{"compound": "reaction Ru(CH2CHCHCH2)(PhEt)* → Ru(CH2CHCHCH)(PhEt)* + H* on Ru(0001) precovered with 3.8 NH per nm²", "system": "1.59 nm² cell, PhEt: ethylbenzene", "method": "rev-vdW-DF2", "remark": "this method missed its lab check on clean surfaces' barriers", "activation barrier relative to the adsorbed reactant [eV]": 0.41, "transition-state energy relative to the gas-phase reactant [eV]": -1.69, "ΔETS relative to the clean surface (gas-phase reference for both) [eV]": 1.21}
{"compound": "decomposition of surface-bound CHC to surface-bound C2 and hydrogen adatom on Mo(111)", "method": "optB88-vdW//rev-vdW-DF2", "remark": "the same calculation in rev-vdW-DF2 missed its lab check", "activation barrier relative to the adsorbed reactant [eV]": 0.48}